Crystal, Space group, Method, Result
phosphorus dioxide fluoride, "P212121, No. 19", r2SCAN+rVV10, main component Vzz of the EFG tensor at P -7.86 ×10²¹ V/m²; asymmetry parameter η of the P EFG tensor 0.07; main component Vzz of the EFG tensor at F 18.0 ×10²¹ V/m²; asymmetry parameter η of the F EFG tensor 0.07
CaSnSeS, "Pmm2, No. 25", r2SCAN+rVV10, first-order pressure coefficient of the electronic gap -106 meV/GPa; computed bandgap volume deformation potential αV 5.15 eV; computed change in the smallest direct energy gap per unit volumetric strain 7.38 eV; incompressibility K 48.4 GPa
BaZn2As2, "P-3m1, No. 164", r²SCAN, me* (∥ ab) 0.096 m_e; electron effective mass along c 10 m_e
monoclinic thorium dicarbide, -, r²SCAN, "Re εr at 633 nm wavelength -6.2; optical dielectric constant (imaginary part, 633 nm) 13"
Sr2CuZnGa2, "Ibam, No. 72", r²SCAN, magnitude of the Cu quadrupole coupling constant 1.92 MHz; highest nuclear quadrupole resonance frequency of copper 1.01 MHz; main component Vzz of the EFG tensor at Zn -0.60 ×10²¹ V/m²; asymmetry parameter η of the Zn EFG tensor 0.76; magnitude of the Zn quadrupole coupling constant 1.77 MHz; highest nuclear quadrupole resonance frequency of zinc 0.487 MHz
NiIrGa, Cm, r²SCAN, mean Bader atomic volume of nickel 10.7 Å^3; mean Bader atomic volume of iridium 17.6 Å^3; mean Bader atomic volume of gallium 10.3 Å^3
Li2NiP2O7, "P21, No. 4", r2SCAN+U, computed minimum direct energy gap 4.63 eV
ScPdCuSn, "F-43m, No. 216", r²SCAN, ΔEf -0.63 eV per atom
MgVO3, Pnma, r2SCAN+U, mean Bader atomic volume of magnesium 4.8 Å^3; mean Bader atomic volume of vanadium 6.7 Å^3; mean Bader atomic volume of oxygen 12.0 Å^3
TbMnGe, "Pnma, No. 62", r²SCAN, elastic stiffness C44 74.2 GPa; elastic stiffness C55 54.9 GPa; elastic stiffness C66 73.3 GPa
Hf2N2Se, "P-3m1, No. 164", r2SCAN shifted to the HSE06 gap, n(0) 2.84; electronic contribution to the dielectric constant 8.06; n at 589 nm 3.00; Δn(λ → ∞) 0.099; Δn(589 nm) 0.111; lowest photon energy with direct absorption coefficient α_dir ≥ 1 μm⁻¹ 3.33 eV
pyrochlore-type Am2Zr2O7, -, r2SCAN shifted to the HSE06 gap, n(0) 2.09; electronic contribution to the dielectric constant 4.37; n at 589 nm 2.16; Vd 17; lowest photon energy with direct absorption coefficient α_dir ≥ 1 μm⁻¹ 3.15 eV; computed absorption threshold measured from the band-gap energy 0.20 eV
Na4Ca2TiAs4, "Cc, No. 9", r2SCAN+rVV10, ΔEf -0.97 eV per atom
Ba6Cu2N, "P21/c, No. 14", r²SCAN, mean Bader atomic volume of barium 40.1 Å^3; mean Bader atomic volume of copper 47.1 Å^3; mean Bader atomic volume of nitrogen 19.9 Å^3
CaAuIn2, "Cmcm, No. 63", r²SCAN, bare Drude plasma energy 4.59 eV; unscreened plasma energy (minimum over polarisation directions) 4.13 eV; ħω of the lowest plasmon 11.41 eV; −Re(ε)/Im(ε) at a wavelength of 633 nm 0.09; fraction of incident sunlight absorbed by an opaque specimen 39 %; VLT (10 nm film) 20 %
YAu2Sb, "R3m, No. 160", r²SCAN, average Bader charge of Y 1.83 e; average Bader charge of Au -0.80 e; average Bader charge of Sb -0.23 e
Mn5Si, "Cmmm, No. 65", r²SCAN, bare Drude plasma energy 3.54 eV; unscreened plasma energy (minimum over polarisation directions) 2.87 eV; ħω of the lowest plasmon 18.20 eV; fraction of incident sunlight absorbed by an opaque specimen 44 %; VLT (10 nm film) 23 %; width of the hyperbolic region 0.00 eV
Rb4CuSi2O7, P-1, r2SCAN+U, V/N 18.5 Å^3/atom
CrFeAlB2, "Amm2, No. 38", r²SCAN, fraction of incident sunlight absorbed by an opaque specimen 51 %; VLT (10 nm film) 24 %; width of the hyperbolic region 0.00 eV; mean interband ε″ (800–2500 nm) 24
Ca2CoNbO6, "P21/m, No. 11", r2SCAN+U, V/N 11.6 Å^3/atom
Hf2FeIr2CuGa2, "P-4m2, No. 115", r²SCAN, bandgap calculated with spin–orbit coupling (SOC) 0.00 eV
Hf2FeB2, "Cmmm, No. 65", r²SCAN, mean Bader atomic volume of hafnium 12.5 Å^3; mean Bader atomic volume of iron 15.8 Å^3; mean Bader atomic volume of boron 10.5 Å^3
K3CeCu2Cl9, "C2/m, No. 12", r2SCAN+rVV10, m(Ce) 0.80 μ_B; m(Cu) 0.27 μ_B
C6H5BrN2O2, "Pna21, No. 33", r2SCAN+rVV10, 2p orbital population per C atom (occupied states) 2.7; VBM-referenced center of mass of the occupied C 2p partial DOS -5.16 eV; 1s orbital population per H atom (occupied states) 0.6; VBM-referenced center of mass of the occupied H 1s partial DOS -6.61 eV; 2p orbital population per O atom (occupied states) 4.4; VBM-referenced center of mass of the occupied O 2p partial DOS -3.72 eV